Calculated properties

Task: estimate the r²SCAN+U result for BaNiCr2O8 [R-3].
Answer: rms displacement of O along c at 298 K 0.110 Å and root mean square atomic displacement (O, ⊥ c, 298 K) 0.100 Å

Task: estimate the r²SCAN+U result for tetragonal Rb2CoF4 [I4/mmm].
Answer: rms displacement of Rb along c at 298 K 0.112 Å, root mean square atomic displacement (Rb, ⊥ c, 298 K) 0.121 Å, rms displacement of Co along c at 298 K 0.095 Å, root mean square atomic displacement (Co, ⊥ c, 298 K) 0.084 Å, rms displacement of F along c at 298 K 0.118 Å and root mean square atomic displacement (F, ⊥ c, 298 K) 0.122 Å